DFT results

crystal, symmetry, functional, VRH shear modulus G [GPa], Young's modulus (Voigt–Reuss–Hill average) [GPa], elastic constant C11 [GPa], elastic constant C12 [GPa], elastic constant C13 [GPa], elastic constant C33 [GPa]
VCo2Si3, "R3m, #160", PET-OMat-S (machine-learned potential), 74.25, 194.3, 262.4, 119.7, 122.8, 263.5